Simulation summary

compound & case & method & d(Ga-Si) of the new bond, product [Å] & d(Cl-Si) of the new bond, product [Å] \\
\hline
stepped Si(001)-(2×1) with nonrebonded SB steps, H-terminated except at the reaction site & reaction GaCl3(g) → GaCl2* + Cl* (dissociative adsorption) at two neighbouring atoms of a step's edge (bare Si and bare Si), 4.73 nm² cell & r²SCAN+rVV10 & 2.40 & 2.08 \\